A neutral vacancy on the Sr sublattice in rhombohedral BaSrPBr (R3m, no. 160) (periodic cell with 28 atoms) was studied in GGA-PBEsol, where its total spin magnetic moment of the cell equals 2 μ_B and its max. atomic spin moment ms equals 0.172 μ_B. Within GGA-PBEsol, monoclinic In6PSb5 (C2, no. 5) is found to have a Debye temperature derived from elastic moduli of 204.4 K. Within r²SCAN, tetragonal CaMnIrGe2 (I-4m2, no. 119) is found to have an average volume per atom of 17.8 Å3/atom. Within LDA, a neutral vacancy on the Cd sublattice in rhombohedral MgCd3Zn2O6 (R3, no. 146) (periodic cell with 24 atoms) is found to have a computed max. energy gap near EF of 0.428 eV and a computed HOMO-LUMO gap of 0.000 eV. Within HISS, an ultrathin sheet of rhombohedral zinc telluride (ZnTe) (R-3m, no. 166) (2-layer) is found to have an EA of 3.68 eV. Measurements on ZnTe (cubic, F-43m) find an electron affinity of 3.53 eV (298 K). Within GGA-PBEsol, Li substituting for Ag (10-fold site) in SrAg8Ga4 (P-1) (1 in 16) is found to have a density of states within about 0.4 eV of the Fermi energy of 0.305 states/eV per atom. tetragonal SnHg3S4 (I-42m, no. 121) was studied in PET-OMAD-S (machine-learned potential), where its formation energy per atom equals -0.17 eV/atom. A neutral As vacancy (site 2 of 4) in Al6PAs4Sb (Pm) (24-atom cell) was studied in HSE06, where its computed HOMO-LUMO gap equals 0.000 eV. Within GGA-PBEsol, monoclinic CsRbAg6Te4 (C2/m, no. 12) is found to have an electron band mass of 0.66 m_e. tetragonal FeRuAg2O8 (I-4, no. 82) was studied in OFR2, where its density of states within about 0.4 eV of the Fermi energy equals 0.298 states/eV per atom, its spin polarization P close to the Fermi level equals 27.22 % and its max. atomic spin moment ms equals 0.969 μ_B. Neutral antisite Au on the Cu sublattice in tetragonal AuCu2Zn (P4/mmm, no. 123) (32-site supercell, all Δμ = 0 relative to the elemental phases) was studied in HSE06 (remark: doubtful: it includes the strain energy of another functional's geometry), where its ΔEf equals 0.18 eV. Within GGA-PBEsol, a neutral vacancy on the Pt sublattice (site 1 of 3) in tetragonal La2Pt4Al3Sn (P-4m2, no. 115) (periodic cell with 30 atoms) is found to have a density of states within about 0.4 eV of the Fermi energy of 0.557 states/eV per atom.